Simulation summary

unsupported 6-cation-layer (001) slab cleaved from ferroelectric o-ZrO2 (Pca21), bulk P ∥ c, 1×2 cell, 3 × [OH⁻(ads) on the +P face, H⁺(ads) on the −P face] per 53 Å² cell by PBEsol on r2SCAN+rVV10 geometries (remark: not checked against measurements; includes the effect of the field from its faces' net charge; rough, as the bare film leaves this phase) => formation energy per pair of surface charges from the clean film and H2O (negative when energetically favoured) -1.447 eV